At the HISS level, oxygen vacancy near the a-HfO2/a-Al2O3 interface (0.1 angstroms inside the Al2O3 (amorphous) from interface 1) (remark: one site in one model; the glass itself may hold the carrier; the defect moves or rebonds away from this site; a lower structure may be missing; the same calculation in HSE06 missed its lab check) shows a transition level above valence band of amorphous HfO2 (+2/-1) of 5.55 eV.
According to TASK, V_O + Cl near the interface of a-HfO2 on a-SiO2 (0.3 angstroms inside the HfO2 (amorphous) from interface 1) (remark: one site in one model; the same calculation in HSE06 missed its lab check) has a transition level above valence band of amorphous HfO2 (+1/-1) of 3.43 eV.